Ca on Hf's site next to Ti on Hf's site in monoclinic HfO2 (P21/c) (charge -1, spin 1/2, about C1 symmetry, nucleus: Hf with 7 O at 2.04 to 2.21 Å, 2.17 Å from the atom with the most spin) was studied in DFT-HSE06 (remark: this charge is never the stable one), where its net spin on the atom (in its Voronoi cell) equals -0.006 electrons, its net p spin on the atom (in its PAW sphere) equals -0.001 electrons and its net d spin on the atom (in its PAW sphere) equals -0.005 electrons.
A S–Zr defect pair (SN–ZrAl) in wurtzite aluminum nitride (charge +1, spin 1/2, about Cs symmetry, nucleus: Zr with 4 N at 2.04 to 2.42 Å and 1 S at 2.44 Å, part of the defect and with the most spin) was studied in PBEsol on HSE06 geometries, where its net spin on the atom (in its Voronoi cell) equals 0.514 electrons.